Simulation summary

4H-carborundum, nitrogen interstitial defect, 4H polytype, neutral, 1 unpaired electron, averaged over directions; HSE06 (partly with r²SCAN force constants) + T-matrix and Boltzmann transport (remark: the same calculation in r2SCAN missed its lab check; leaves out scattering by the defect's spin or reorientation; from a small supercell, whose images affect the defect strongly); phonon thermal conductivity at 300 K and a defect density of 1 × 10¹⁷ cm⁻³ 471 W/(m K); lattice thermal conductivity κL (300 K, 1e18 defects/cm³) 462 W/(m K); lattice thermal conductivity κl (300 K, 1e19 defects/cm³) 401 W/(m K); κL at 300 K with 1 × 10²⁰ defects/cm³ 241 W/(m K); phonon thermal conductivity at 300 K and a defect density of 1 × 10²¹ cm⁻³ 110 W/(m K)
IGZO in R3m, germanium on the indium site, ordered cell, q = +1, no phonon-electron scattering, n_def = 1e20 cm⁻³, isotropic average; HSE06 (partly with r²SCAN force constants) + T-matrix and Boltzmann transport (remark: the same calculation in r2SCAN missed its lab check on dopants that give free carriers; the defect's scattering is probably a little low; the real, disordered material conducts heat much less well); lattice thermal conductivity κL at 300 K including only the force-constant perturbation of the defect 24.0 W/(m K)
wurtzite aluminium nitride in P6₃mc, phosphorus on the aluminum site, +2 charge state, 1 × 10²⁰ defects per cm³, excluding scattering by free carriers, isotropic average; HSE06 (partly with r²SCAN force constants) + T-matrix and Boltzmann transport (remark: the same calculation in r2SCAN missed its lab check on dopants that give free carriers; the defect's scattering is probably a little low); lattice thermal conductivity κL at 300 K including only the force-constant perturbation of the defect 256 W/(m K)
zinc-blende GaAs in F-43m, Li on Ga's site, charge -2, no free-carrier scattering, 1e20 defects/cm³; r²SCAN + T-matrix and Boltzmann transport (remark: this method missed its lab check on dopants that give free carriers; the defect's scattering is probably a little low; the change in the bonds probably reaches beyond the atoms calculated); phonon thermal conductivity kph at 300 K for a Casimir length of 20 nm 5.48 W/(m K); phonon thermal conductivity kph at 300 K for a Casimir length of 100 nm 10.2 W/(m K); phonon thermal conductivity kph at 300 K for a Casimir length of 1000 nm 16.9 W/(m K)
diamond cubic elemental silicon, boron interstitial defect, charge state +1, free-carrier scattering neglected, defect concentration 1 × 10²⁰ cm⁻³; PBEsol (partly with r²SCAN force constants) + T-matrix and Boltzmann transport (remark: the same calculation in r2SCAN missed its lab check on dopants that give free carriers; from a small supercell, whose images affect the defect strongly); phonon thermal conductivity kph at 300 K for a Casimir length of 20 nm 11.8 W/(m K); phonon thermal conductivity kph at 300 K for a Casimir length of 100 nm 23.2 W/(m K); phonon thermal conductivity kph at 300 K for a Casimir length of 1000 nm 44.8 W/(m K)